Calculated properties

Task: estimate the HSE result for CaSnBi₂O₈ (calcium tin bismuth oxide) [Cmmm].
Answer: calculated smallest direct gap 0.933 eV

Task: estimate the GGA-PBEsol result for intermetallic V₃Fe₂ [P4/mmm].
Answer: density of states within about 0.2 eV of the Fermi level 1.220 states/eV per atom and largest spin moment on one atom 0.956 μB

Task: estimate the GGA-PBEsol result for intermetallic LaBi₂ [Pnma].
Answer: density 9.997 g/cm³, mean distance to the nearest neighbour 3.295 Å, lattice constant a 6.925 Å, lattice constant b 4.824 Å, lattice constant c 11.07 Å and shortest distance from Bi to another atom 3.289 Å

Task: estimate the v2-sregTM result for Cr3Rh4 [I4/mmm] (-1.5% biaxial strain in the (001) plane).
Answer: calculated band gap 0.0 eV